- FeSi-type ZrSb: r²SCAN+rVV10 flat-surface solar absorptance 51 %, localized surface plasmon resonance quality factor −ε1/ε2 at 532 nm 0.00, optical reflectivity at a wavelength of 532 nm 46 %, daylight transmittance at a film thickness of 10 nm 26 %
- Sr2GeSiC6 in P-6m2: r2SCAN flat-surface solar absorptance 42 %, localized surface plasmon resonance quality factor −ε1/ε2 at 800 nm 0.82, optical reflectivity at a wavelength of 800 nm 57 %, daylight transmittance at a film thickness of 10 nm 45 %, difference in %R between polarizations (λ = 800 nm) 48 points
- CaTlIn in P63mc: r2SCAN flat-surface solar absorptance 38 %, localized surface plasmon resonance quality factor −ε1/ε2 at 300 nm 1.02, optical reflectivity at a wavelength of 300 nm 63 %, daylight transmittance at a film thickness of 10 nm 11 %, difference in %R between polarizations (λ = 300 nm) 17 points
- palladium zinc selenide Pd5ZnSe in P4/mmm: r2SCAN flat-surface solar absorptance 35 %, localized surface plasmon resonance quality factor −ε1/ε2 at 633 nm 0.44, optical reflectivity at a wavelength of 633 nm 65 %, daylight transmittance at a film thickness of 10 nm 21 %, difference in %R between polarizations (λ = 633 nm) 2 points, ⟨ε2^inter⟩ (λ = 800–2500 nm) 49.0